Computed values

At the HSE06 on r²SCAN geometries level, an O atom (bonded to 2 In and 2 Zn at 1.95 to 2.16 Å) in amorphous indium-zinc oxide (5:1 In:Zn) (sample 2, generated by quenching, no defect introduced) (remark: such values missed their lab check; a learned potential made the glass) shows a C_Q(¹⁷O) of -3.72 MHz. According to transition-state theory on ωB97M-V//r²SCAN+rVV10, the reaction [C2H3O2]* + Mo(CO)6 → [C2H3O2]Mo(CO)5* + CO at a full inhibitor layer of acetic acid (bound by AcOH + OH* → C2H3O2* + H2O; 3.4 per nm²), less one molecule per cell, on amorphous SiO2 with 4.1 OH per nm² (1.45 nm² cell, gas at 10 Pa) (remark: not checked against measurements; one patch of a glass that a learned potential made; the slab has a lower form; with estimated vibrations) has a log10 of the forward rate constant from the adsorbed state (s⁻¹) at 250 °C of -0.4. At the ωB97X-D3(BJ) level, the reactant complex of the gas-phase protolysis Rh(acac)(cod) + HCOOH → Rh(HCOO)(cod) + Hacac (singlet; Hacac: acetylacetone (enol), acac: acetylacetonate, cod: 1,5-cyclooctadiene) shows a ΔS with respect to the free reactants at 298 K and 1 bar of -158.5 J/(mol K) and an overall charge on the first reactant's atoms by Hirshfeld (stockholder) partitioning of 0.11 e. At the DD-r²SCAN level, substitutional platinum on the gallium site in α-gallium nitride (total spin moment of 3 μB in the 0 charge state and 2 μB in the -1 charge state) (remark: such values missed their lab check) shows a ΔE_rel at q = 0, initial geometry q = -1 of 0.67 eV, a Huang–Rhys factor on the q = 0 potential energy surface, starting from the q = -1 structure of 33, an effective vibrational quantum ħΩ at charge 0 along the generalized coordinate Q between charge states 0 and -1 of 17 meV, a ΔE_rel at q = -1, initial geometry q = 0 of 0.54 eV, a Huang–Rhys factor on the q = -1 potential energy surface, starting from the q = 0 structure of 24 and an effective vibrational quantum ħΩ at charge -1 along the generalized coordinate Q between charge states 0 and -1 of 18 meV. According to r2SCAN, an O atom (bonded to 3 In and 1 Zn; 3.86 Å from the defect) at an O vacancy holding one H (charge +1; as H on metal; the missing O was bonded to 4 In; nearest metals In at 2.2 Å, In at 2.3 Å, In at 2.5 Å, In at 2.5 Å and Ga at 3.5 Å) in amorphous InGaZnO4 of low density (5.53 g/cm³) (remark: such values missed their lab check; a learned potential made the glass) has a C_Q(¹⁷O) of 0.86 MHz and a quadrupolar asymmetry of 0.47. According to LC-ωPBE-D3(BJ)/SMD//B3LYP-D4, the reaction of H3PO4 with Nb(O)(OH)2(ONb(O)(OH)2) in aqueous solution to form P(O)(OH)2(ONb(O)(OH)2) and Nb(O)(OH)3 (non-ionized species at 1 mol·L⁻¹ in pure water, solvent not modeled explicitly) (remark: checked against only a few measurements) has a Gibbs free energy change for the reaction at 25 °C of -1.6 kJ/mol. According to r²SCAN + transition-state theory with a kT/h prefactor, an N vacancy in the near-interface region of Si3N4 on polar-face Al0.25Ga0.75N (1.2 Å into the amorphous Si3N4 from interface 1, the metal face, (0001), of Al0.25Ga0.75N against Si3N4, total charge +1, reaction: the N vacancy + H2 → 2 H on its cations) (remark: one path at one site in one model; not checked against measurements) has a log₁₀ of the forward reaction rate (s⁻¹) including zero-point energy at 125 °C of 6.7, a log₁₀ of the forward reaction rate (s⁻¹) including zero-point energy at 400 °C of 9.5, a log10 kr (s⁻¹, ZPE-corrected, T = 125 °C) of -14.8 and a log10 kr (s⁻¹, ZPE-corrected, T = 400 °C) of -3.3. According to rev-vdW-DF2//r²SCAN+rVV10, the reaction PH3(g) → PH2* + H* (dissociative adsorption) at the two atoms of one dimer (bare Si and bare Si) on clean Si(001)-2×1, with one Ge atom just under the site (2.36 nm² cell) (remark: r2SCAN+rVV10 missed its lab check on barriers) has an energy barrier measured from the adsorbed state of 0.70 eV, a ΔETS with reactants at infinite separation as reference of -0.46 eV and a backward reaction barrier of 1.69 eV. At the DD-PBE0 on HSE06 geometries level, interstitial Zr in monoclinic ZrO2 [P21/c] (charge +3, spin 1/2, about C1 symmetry) shows a total spin population on the O atoms of 0.23 electrons and a total spin population on the Zr atoms of 0.77 electrons. According to PBEsol ΔSCF on r²SCAN geometries, an O atom (bonded to 3 Hf at 2.00 to 2.10 Å; 3.4 Å into the amorphous HfO2 from the electrode's outer plane) in a stack of amorphous HfO2 between Pt(111) electrodes (remark: atoms' shifts narrowly missed their lab check; one small model of the interface; the stack has a lower, rebuilt form; the shift's zero is unsure by a few tenths of an eV) has an O 1s core-electron binding energy shift (ΔCEBE), zeroed at the mean for amorphous HfO2 lying 3 to 5.5 Å from the metal of -0.23 eV, an initial-state shift of the oxygen 1s binding energy from its average in the amorphous HfO2 at distances of 3 to 5.5 Å from the metal of -0.22 eV and an O 1s final-state shift vs. the mean BE in a-HfO2 at 3–5.5 Å from the metal of -0.01 eV. At the rev-vdW-DF2//r²SCAN+rVV10 level, the etch step *MoOCl2 + *Cl → MoOCl3(g) (the Mo is an adatom, and takes Cl from the terrace) on Mo(110) + 3.6 Cl nm⁻² (terrace) (1.12 nm^2 surface supercell) (remark: not checked against measurements; a structure isn't fully relaxed; the open-shell product is less sure) shows a ΔE_des of the volatile product from its most stable adsorbed configuration located of 5.19 eV. According to HISS, host O atom near the interface of a-HfO2 on a-InGaZnO4 (0.9 Å into the amorphous InGaZnO4 from interface 2, total charge +1, reaction: O-H → H on another O, sought towards the channel's middle) (remark: one path at one site in one model; not checked against measurements) has a forward barrier height of 1.06 eV, an activation energy for the reverse reaction, Ea,r of 0.90 eV and an energy change of the reaction (products minus reactants) of 0.16 eV. At the rev-vdW-DF2 level, Ti on Mo's site beside an adatom of H in free-standing monolayer 2H-MoTe2 shows a charge state with the lowest formation energy at midgap EF of -1 e. At the HSE06 level, Bi on Hf's site in HfZrO4 [P-1] (an ordered alloy) shows a distance between Bi and its nearest neighbor O in the +1 charge state of 2.06 Å, an off-center distance of the Bi dopant, charge state +1 of 0.03 Å, a distance between Bi and its nearest neighbor O in the -1 charge state of 2.17 Å and an off-center distance of the Bi dopant, charge state -1 of 0.08 Å. At the LAK on r²SCAN geometries level, a Zn atom (bonded to 4 O; 2.67 Å from the defect) at an O vacancy (charge 0; the missing O was bonded to 2 In and 1 Ga; nearest metals Ga at 1.4 Å, In at 1.8 Å, In at 2.3 Å, Zn at 2.7 Å and Zn at 3.4 Å) in In-Ga-Zn oxide (amorphous, 4:2:3 metal atomic ratio) (remark: such values missed their lab check; a learned potential made the glass) shows a zinc-67 quadrupolar coupling C_Q of 18.3 MHz. According to scalar-relativistic r²SCAN, a homonuclear pair of neutral thallium atoms in isolation (most stable electronic state found) has an E(next) − E(lowest) for the electron configurations found at R = 2.2 Å of 0.80 eV, an E(next) − E(lowest) for the electron configurations found at R = 2.4 Å of 0.56 eV and an E(next) − E(lowest) for the electron configurations found at R = 2.6 Å of 0.21 eV.